GGA-PBEsol gives AlIn5N3P3 (P3m1) (+3.6% shear strain between [0001] and [1-100]) (remark: without LO-TO splitting) a maximum zone-center phonon frequency (no LO-TO splitting) of 676 cm-1.
r2SCAN+rVV10 gives GeSbTe3 (P21/m) (at 2 GPa) (remark: without LO-TO splitting) a maximum zone-center phonon frequency (no LO-TO splitting) of 193 cm-1.
PET-OMAD-S (machine-learned potential) predicts that ZnAuPd (I4mm) (remark: without LO-TO splitting) has a maximum zone-center phonon frequency (no LO-TO splitting) of 201 cm-1.
GGA-PBEsol predicts that Ti3ZrHf2N6 (C2/m) (-1.6% uniaxial strain along [100]) (remark: without LO-TO splitting) has a maximum zone-center phonon frequency (no LO-TO splitting) of 563 cm-1.
HSE predicts that B20-type manganese monogermanide (at 15 GPa) (remark: doubtful; without LO-TO splitting) has a maximum zone-center phonon frequency (no LO-TO splitting) of 305 cm-1.
PET-OMat-S (machine-learned potential) predicts that AuZnSr4 (P4/mmm) (remark: without LO-TO splitting) has a maximum zone-center phonon frequency (no LO-TO splitting) of 113 cm-1.
PET-OMAD-S (machine-learned potential) predicts that Pb4SnSTe4 (R-3m) (-1% biaxial strain in the (10-10) plane) (remark: without LO-TO splitting) has a maximum zone-center phonon frequency (no LO-TO splitting) of 184 cm-1.
GGA-PBEsol predicts that bismuth dioxide (BiO2) (C2/c) (-2.4% uniaxial strain along [100], other dimensions held) (remark: without LO-TO splitting) has a maximum zone-center phonon frequency (no LO-TO splitting) of 658 cm-1.